Ge4Si11C (Cm), V_{Si}^× (site 3 of 11), 32-atom cell by GFN1-xTB (tight binding) -> density of states within about 0.4 eV of the Fermi energy 0.319 states/eV per atom
Ga3Pd4La2Si (C222), Zn_{Ga} (4-fold site), 1 in 9 by r2SCAN meta-GGA -> density of states within about 0.4 eV of the Fermi energy 0.548 states/eV per atom
ordered In0.5Al0.5P0.5Sb0.5 (R3m), (11-20)-oriented surface, 6.3 Å film by DFT-LDA (remark: doubtful: it includes the strain energy of another functional's geometry) -> surface energy per unit area 0.56 J m⁻²
GaMn2Cr (Fm-3m), V_{Mn}^×, 32-atom cell, from the pure elements by vdW-DF-cx (remark: doubtful: it includes the strain energy of another functional's geometry) -> defect formation energy 1.02 eV
ZnTaTiC (R3m), (11-20)-oriented surface, 9.2 Å film by HISS+SOC -> density of states within about 0.2 eV of the Fermi energy 0.332 states/eV per atom
Ca2LaN2 (R-3m), neutral Ca vacancy, 35-atom cell by DFT-LDA -> density of states within about 0.4 eV of the Fermi energy 0.198 states/eV per atom
Ti4Al (C2/c), Tl substituting for Al, 1 in 6 by r2SCAN meta-GGA -> a-axis length 7.173 Å, lattice parameter b 13.38 Å, c 4.475 Å, ⟨d⟩ from the doped site to its 13 NNs 3.005 Å, lattice volume change on a per-atom basis 1.327 %
AgYSe2 (P-421m), (001)-oriented surface, 4.3 Å film by HSEsol (remark: doubtful: it includes the strain energy of another functional's geometry) -> surface energy per unit area 0.34 J m⁻²
HgIn2S4 (mercury thioindate) (I41/amd), V_{In}^×, 28-atom cell, from the pure elements by r2SCAN+D3(BJ)-ATM -> defect formation energy 6.11 eV
Co3Ti2Y (P4/mmm), Sc_{Ti}, 1 in 8 by HSE06 hybrid DFT -> density of states within about 0.4 eV of the Fermi energy 0.357 states/eV per atom, spin polarisation in the vicinity of the Fermi level 42.93 %, total spin moment per cell 7.855 Bohr magnetons, maximum atom-resolved spin moment 1.760 Bohr magnetons
IrCo6Pt (Pmmm), neutral Pt vacancy, 32-atom cell by DFT (PBEsol) -> average nearest-neighbor outward relaxation at the defect site -0.050 Å, maximum change in position of a host atom 0.123 Å
Fe2Co2Ni5Au3 (Cm) by HSE06 hybrid DFT (remark: doubtful: it includes the strain energy of another functional's geometry) -> enthalpy of formation -0.06 eV atom⁻¹